Crystal & Method & Remark & Result \\
\hline
isolated Pd atom on H–Si(111) with one H bonded to every outermost Si atom & r2SCAN+rVV10 & the saddle lies beneath the surface & shortest distance to an Si atom at the transition state of the lowest-barrier hop 2.39 Å; hTS of the easiest hop (zero at the clean surface's outermost atom) -3.37 Å \\
Os/NiSi(010) (single adatom, clean surface, Pnma setting with b shortest) & r2SCAN+rVV10 & the thin slab distorts; the surface is metastable, as it has a lower form & shortest distance to an Si atom at the most stable adsorption site 2.29 Å; adatom z coordinate at its ground-state site, with the clean surface's topmost atom at z = 0 0.48 Å; Bader charge at the most stable site -1.42 e; unsigned Hirshfeld spin moment of the adatom in its ground-state adsorption site 0.00 μB \\